Computed values

corundum-type Mg4O9Ta2 (P-3c1) by HSE → heat of formation -3.0 eV/atom
Ge6TaTi2(001) slab (C222), slab thickness = 6.7 Å by GGA-PBEsol → electronic density of states near the Fermi level (within about 0.2 eV) 0.988 states/eV per atom
BaCdOSe (P63mc), substitutional Cu impurity at the Cd site, on 1 of 8 sublattice sites by vdW-DF2 (remark: doubtful: it includes the strain energy of another functional's geometry) → substitution energy E_sub 1.6 eV
I6MnSbTl(11-20) slab (P312), slab thickness = 3.8 Å by r²SCAN → specific surface energy 0.1 J m⁻²
CuGe2Hf(101) slab (P4/nmm), slab thickness = 10.4 Å by rev-vdW-DF2 → electronic density of states near the Fermi level (within about 0.2 eV) 0.514 states/eV per atom
Y2Sc5InN8 (P4/mmm), neutral In-on-Sc antisite (site 2 of 2), 32-atom cell by HSE → computed largest energy gap near the Fermi level 1.496 eV, computed energy gap between occupied and unoccupied states 1.496 eV
Y2IrSi (C2), Pt substituting for Ir, 1 in 7 by HSE → substitution energy E_sub -0.7 eV
Ge2IrPt (P21/m) by r²SCAN → unit-cell edge length a 5.540 angstrom, lattice constant b 3.691 angstrom, c lattice constant 6.248 angstrom, ρ_calc 13.85 g/cm³, avg. NN distance rNN 2.470 angstrom, β (conventional cell) 90.48 degrees
ordered GeSe0.75Te0.25 (P21/m), two-dimensional crystal, 2L by LDA → computed Eg (direct) 0.545 eV
GeO8Si2Zn2 (C2/m) by r²SCAN → unit-cell edge length a 12.17 angstrom, lattice constant b 2.815 angstrom, c lattice constant 9.290 angstrom, β (conventional cell) 125.0 degrees
ordered Ga0.8Al0.2As(100) slab (I-4), slab thickness = 18.0 Å by HSE → computed Eg (direct) 1.649 eV; vs experimental value: Ga0.8Al0.2As (alloy, F-43m): band gap 1.76 eV (film, low temperature, -400 mV bias, photocurrent onset)
BiO6Ru3 (R3), neutral H at an interstitial site, supercell of 30 atoms by r²SCAN → electronic density of states near the Fermi level (within about 0.4 eV) 0.564 states/eV per atom
Cl2CuO2Sr2 (I4/mmm), substitutional I impurity at the Cl site, on 1 of 10 sublattice sites by GGA-PBEsol → electronic density of states near the Fermi level (within about 0.4 eV) 0.134 states/eV per atom
Fe4RuZr5 (P4/mmm) by MACE-MPA-0 (machine-learned potential) → V/N 16 Å³/atom
Al4PtSi (R-3m), neutral Pt vacancy defect, 24-atom simulation cell, with respect to the elemental phases by LDA (remark: doubtful: it includes the strain energy of another functional's geometry) → E_form 4.2 eV
CSi7(100) slab (I-42m), slab thickness = 5.2 Å by TASK → conduction band minimum below the vacuum level 4.1 eV